Computed values

HSE06 on r²SCAN geometries predicts that a Ga atom (neighbours O at 1.81, 1.85, 1.85 and 1.87 Å; nearest metal Ga at 3.03 Å; 4.96 Å from the defect) at an O vacancy holding one H (charge 0; as H on metal; the missing O was bonded to 1 In and 3 Ga; nearest metals Ga at 1.9 Å, Ga at 2.1 Å, In at 2.3 Å, Ga at 2.3 Å and In at 3.5 Å) in amorphous In-Ga oxide (In:Ga = 1:5) (remark: not checked against measurements; a learned potential made the glass; it may ionize in a larger cell; this method's Ga and In couplings were 30 to 70% too small in two measured radicals; the isotropic part lacks core polarization; this form is never the stable one in HSE06) has an A_iso(⁶⁹Ga) of 119 MHz, a principal value of A(⁶⁹Ga) with the smallest magnitude of 114 MHz, a ⁶⁹Ga hyperfine principal value (intermediate in magnitude) of 114 MHz and a principal ⁶⁹Ga HFCC (largest in magnitude) of 128 MHz.
rev-vdW-DF2 gives the reaction SiH2I2(a) → SiHI2(a) + H(a) on PtSi(011), Si termination, b < a < c axis convention (remark: not checked against measurements) a surface reaction energy ΔE, each adsorbate in its own cell of -1.37 eV.